Simulation summary

Q: What does HSEsol give for a 2D form of GaS?
A: The calculated band gap is 3.29 eV.

Task: estimate the vdW-DF-cx result for AuIrNb₆ (Pm3̄) (SL with (m, n) = (1, 1)).
Answer: density of states within about 0.4 eV of the Fermi level 0.904 states/eV per atom